First-principles data

crystal  symmetry  method  states at the Fermi level [per eV per atom]
Ce₆SbS₁₂  R3̄, no. 148  r2SCAN+rVV10  1.09
LaScAu₄Zn₂ intermetallic  R3̄m, no. 166  r²SCAN  0.59
Nb₂Co₃Ru₃ intermetallic  Pmmm, no. 47  r²SCAN  0.83
ScNi₂Ge (scandium nickel germanide)  P6₃/mmc, no. 194  r²SCAN  0.51
Au₃InSb₂ (gold indium antimonide)  I4/mmm, no. 139  r²SCAN  0.38
CoNi₆Zn₃ intermetallic  P2₁/m, no. 11  r²SCAN  0.69
W₅RhIr₄ intermetallic  P4/mmm, no. 123  r²SCAN  0.40
YMnNi₂ intermetallic  R3̄m, no. 166  r²SCAN  0.49